PBE0 predicts that Al2BiLaO6 (space group I-42m) has a calculated bandgap energy of 4.36 eV.